Formula	Space group	Case	measured	Theory	Remark	Result
In2Al2N3P	Cm	+0.5% uniaxial strain along [001]	-	DFT (r2SCAN)	doubtful: the gap is so narrow that the bands may be crossed or inverted	calculated smallest direct gap 0.062 eV
SiSSe	Ima2, No. 46	under 6 GPa pressure	-	GW (G₀W₀@HSE06)	-	calculated smallest direct gap 3.861 eV
Ca2Y2AgAuTe6	Amm2	+2% biaxial strain in the (001) plane	-	hybrid DFT (HSE06)	-	calculated smallest direct gap 1.627 eV
CaBi2ZrO6	R-3, No. 148	-	-	HISS	-	calculated smallest direct gap 4.648 eV
beta-NaN3	-	R3m before relaxation	-	DFT (r2SCAN)	-	calculated smallest direct gap 4.875 eV
CoAsS	Pmn2_1, No. 31	-	-	hybrid DFT (HSE06)	-	calculated smallest direct gap 1.751 eV
MgCd3S2Se2	R3m, No. 160	-	-	r²SCAN+rVV10	-	calculated smallest direct gap 0.888 eV
antifluorite Mg2Si	-	biaxial ε∥ = +1%, (111) plane	unstrained Mg2Si (Fm-3m): smallest direct gap = 2.17 eV	DFT-PBEsol	doubtful: the gap is so narrow that the bands may be crossed or inverted	calculated smallest direct gap 1.728 eV
Cu2CdSnS2Te2	Fmm2	at 0.5 GPa	-	hybrid DFT (HSE06)	-	calculated smallest direct gap 0.570 eV
beta-Ga2O3	-	uniaxial ε_[010] = +2%, ε⊥ = 0	unstrained Ga2O3 (β, C2/m): smallest direct gap = 4.9 eV (ARPES)	DFT (r2SCAN)	-	calculated smallest direct gap 2.853 eV
Zn2SnSiAs4	I-42m, No. 121	biaxial ε∥ = -0.8%, (001) plane	-	DFT-PBEsol	doubtful: the gap is so narrow that the bands may be crossed or inverted	calculated smallest direct gap 0.068 eV
FrLuTe2	P63/mmc	-	-	HISS	-	calculated smallest direct gap 2.646 eV; hole mass (harmonic mean over directions) 0.407 m_e; shear modulus (Hill average) 18.16 GPa; Young's modulus (Hill average) 45.47 GPa; elastic constant C11 52.03 GPa; elastic constant C12 18.45 GPa
PbSnSeS	Pmm2, No. 25	+3% biaxial strain in (100), no Poisson relaxation	-	hybrid DFT (HSE06)	-	calculated smallest direct gap 0.275 eV
HgZn2S3	R3m, No. 160	-	-	r²SCAN50	-	calculated smallest direct gap 4.408 eV
CuBC4N4	P-43m	-	-	HISS	-	calculated smallest direct gap 5.637 eV
NaAuS2	C2/m, No. 12	-	-	vdW-DF	-	calculated smallest direct gap 0.769 eV